| compound | case | theory | remark | result |
|---|---|---|---|---|
| a free-standing (001) film of 6 cation layers cut from monoclinic (P21/c) HfO2 | in-plane lattice relaxed, with areas as cut, bare | LDA on r²SCAN+rVV10 geometries | not checked against measurements | surface energy (mean of both faces) 1.8 J/m2; energy relative to the bulk monoclinic (P21/c) phase 481.8 meV per cation; magnitude of the difference between its faces' vacuum levels 0.00 eV |
| isolated slab with 4 metal-atom layers built from bulk P42/nmc ZrO2 in the (110) orientation | indices for (a, b, c) = (3.6, 3.6, 5.2) Å, 2 H2O(ads) per 26 Å² on each side | HSE06 on r²SCAN+rVV10 geometries | the same calculation in r2SCAN+rVV10 missed its lab check | surface energy (mean of both faces, relative to the crystal and free H2O at 0 K) -0.1 J/m2 |
| substrate-free Hf0.5Zr0.5O2 film 5 cation layers thick, cut parallel to the (111) plane of the monoclinic P21/c crystal | ordering: alternating Hf/Zr planes, biaxial strain: -1.5%, adsorbates: none | r²SCAN+rVV10 | not checked against measurements | surface energy (mean of both faces, relative to the equally strained crystal) 1.6 J/m2; energy relative to the bulk monoclinic (P21/c) phase without strain 489.7 meV per cation; energy of the equally strained crystal that it was cut from relative to the bulk monoclinic (P21/c) phase without strain 16.5 meV per cation; magnitude of the difference between its faces' vacuum levels 0.03 eV |